Computed values

PBEsol predicts that a (110)-oriented surface of CoPtCu₂ (space group P4mm) (3.8 Å film) (remark: doubtful) has an electron spin polarization in an energy window around EF of -53.40 %. PBEsol predicts that the (100) surface of Co3Cu4 (space group I4mm) (3.7 Å film) (remark: doubtful) has an electron spin polarization in an energy window around EF of -60.68 %. r2SCAN gives a two-dimensional structure of VPt₂S₄Te₂ (space group C2/m) (2 layers) (remark: doubtful) an electron spin polarization in an energy window around EF of 68.47 %. PBEsol predicts that Sc₃RhCo₂ (space group P4/mmm) has an electron spin polarization in an energy window around EF of 24.92 % and a largest atomic spin magnetic moment of 0.321 μB. HSE06 predicts that europium substituting for barium (site 2 of 2) in Ba₃Hf₂BiO₉ (space group P3̄) (1 in 9) has an electron spin polarization in an energy window around EF of 97.07 %, a total spin magnetic moment of the cell of 4 μB and a largest atomic spin magnetic moment of 6.321 μB. HSE06 predicts that a (101̄0)-oriented surface of Mg₂MnPd₃ (space group P3̄m1) (3.8 Å film) (remark: not the ground state) has an electron spin polarization in an energy window around EF of -8.11 %. HSE06 predicts that the (100) surface of NpPd2Ge2 (space group I4/mmm) (8.2 Å film) has an electron spin polarization in an energy window around EF of 17.00 %. PBEsol gives EuCdSn (space group P6₃mc) an electron spin polarization in an energy window around EF of 94.58 % and a largest atomic spin magnetic moment of 6.861 μB. r2SCAN predicts that a (100)-oriented surface of Mn₂Hg₅ (space group P4/mbm) (4.9 Å film) (remark: doubtful) has an electron spin polarization in an energy window around EF of -35.94 %. r2SCAN predicts that phosphorus substituting for antimony (5-fold site) in uranium diantimonide (USb₂) (space group P4/nmm) (1 in 16) has an electron spin polarization in an energy window around EF of -2.54 % and a largest atomic spin magnetic moment of 2.179 μB. TM predicts that a film with its surfaces parallel to the (112̄0) planes of palladium monotelluride (PdTe) (about 10 Å thick, with Fe for the outermost Pd) (remark: doubtful) has an electron spin polarization in an energy window around EF of -10.36 %. LDA predicts that a (110)-oriented surface of MnPt₂Al (space group P4/mmm) (8.0 Å film) (remark: not the ground state) has an electron spin polarization in an energy window around EF of -28.43 % and a largest atomic spin magnetic moment of 4.118 μB. PBEsol gives V substituting for Pd in PdAl (space group P213) (3.12% V) an electron spin polarization in an energy window around EF of 8.05 %, a total spin magnetic moment of the cell of 2.921 μB and a largest atomic spin magnetic moment of 2.174 μB. r2SCAN predicts that Ca substituting for Ba in Ba4Fe3PbO12 (space group Im-3m) (1 in 8) (remark: doubtful) has an electron spin polarization in an energy window around EF of 72.28 %. r2SCAN predicts that Ni₇Si (space group Fm3̄m) (remark: doubtful: the average over energy may be far from the value at the Fermi level itself, and can even change the other way) has an electron spin polarization in an energy window around EF of -57.81 %. PBEsol gives ScW₂Fe₉ (space group R3̄m) an electron spin polarization in an energy window around EF of -2.33 % and a largest atomic spin magnetic moment of 1.645 μB. PBEsol predicts that manganese substituting for gold (next to 9 Au and 3 Sn) in Au₅Sn (space group R32) (1 in 20) has an electron spin polarization in an energy window around EF of -16.43 % and a largest atomic spin magnetic moment of 4.095 μB. HISS predicts that a (112̄0)-oriented surface of Co₄ZnGa₃ (space group R3̄m) (4.0 Å film) has an electron spin polarization in an energy window around EF of 13.46 % and a largest atomic spin magnetic moment of 1.954 μB. mBEEF predicts that a (110)-oriented surface of RhNiCu₄ (space group P4/mmm) (5.4 Å film) has an electron spin polarization in an energy window around EF of -46.26 % and a largest atomic spin magnetic moment of 0.847 μB. r2SCAN gives palladium substituting for zinc in tetragonal ZnV₂O₄ (1 in 4) (remark: not the ground state) an electron spin polarization in an energy window around EF of 99.94 %, a total spin magnetic moment of the cell of 14 μB and a largest atomic spin magnetic moment of 1.577 μB. PBEsol predicts that Mn3Fe8Si5 (space group Pm-3m) has an electron spin polarization in an energy window around EF of 80.24 %, a polycrystalline shear modulus in the Voigt-Reuss-Hill approximation of 120.8 GPa, a VRH Young's modulus of 314.5 GPa, an elastic stiffness constant C11 of 350.5 GPa, an elastic stiffness constant C12 of 220.9 GPa and an elastic stiffness constant C44 of 183.2 GPa. HISS gives a (100)-oriented surface of Co₂AgCu (space group I4/mmm) (3.6 Å film) (remark: doubtful) an electron spin polarization in an energy window around EF of 4.29 %. HSE06 gives a (112̄0)-oriented surface of CoCu₆Al (space group R3̄m) (10.1 Å film) (remark: doubtful) an electron spin polarization in an energy window around EF of -7.29 %. PBEsol gives a (110)-oriented surface of Hf₅Fe₄Cu (space group P4/mmm) (8.7 Å film) (remark: doubtful) an electron spin polarization in an energy window around EF of -26.27 %. HSE03 gives a film with its surfaces parallel to the (010) planes of FePd₅ (about 11 Å thick, with Pt for the outermost Pd) an electron spin polarization in an energy window around EF of -44.30 % and a largest atomic spin magnetic moment of 3.810 μB. HISS predicts that the (110) surface of Fe2AlSi (space group P4/mmm) (3.9 Å film) (remark: doubtful) has an electron spin polarization in an energy window around EF of 35.81 %. SOGGA gives a neutral O vacancy (next to 2 Hf) in Ba3Hf2VO9 (space group P-3m1) (30-atom cell) an electron spin polarization in an energy window around EF of 76.89 %, a total spin magnetic moment of the cell of 2.962 μB and a largest atomic spin magnetic moment of 1.435 μB. MS-B86bl predicts that aluminum substituting for cobalt (site 2 of 4) in Co₃Cu (space group P6̄m2) (16.7% Al) (remark: doubtful) has an electron spin polarization in an energy window around EF of -36.75 % and a total spin magnetic moment of the cell of 7.61 μB. PBEsol gives the (110) surface of B2 ErZn (space group Pm-3m) (7.4 Å film) an electron spin polarization in an energy window around EF of -73.98 % and a largest atomic spin magnetic moment of 2.463 μB. PBEsol gives iron substituting for ruthenium in MgRuNi₂C (space group P4/mmm) (1 in 6) an electron spin polarization in an energy window around EF of -2.99 %, a total spin magnetic moment of the cell of 0.100 μB and a largest atomic spin magnetic moment of 0.451 μB. GAM predicts that Heusler NbCo₂Al (space group Fm3̄m) (remark: doubtful: the average over energy may be far from the value at the Fermi level itself, and can even change the other way) has an electron spin polarization in an energy window around EF of 34.36 %. HSE06 gives a film with its surfaces parallel to the (100) planes of Ti₂In₅ (about 10 Å thick, with Cd for the outermost In) an electron spin polarization in an energy window around EF of -22.76 % and a largest atomic spin magnetic moment of 1.584 μB.